Calculated properties

Q: What does PBEsol on HSE06 geometries give for a substitutional Sn atom paired with the H interstitial in Si (charge 0, spin 1/2, about C3v symmetry, nucleus: Si with 4 Si at 2.34 to 2.37 Å and 1 H at 2.49 Å, 5.85 Å from the atom with the most spin, mean of 3 alike) (remark: this charge is never the stable one; sensitive to the k-mesh; the isotropic part lacks core polarization)?
A: The isotropic ²⁹Si hyperfine parameter A_iso is -1.71 MHz and the anisotropic HF interaction constant b for ²⁹Si (defined by A∥ = a + 2b) is -3.18 MHz.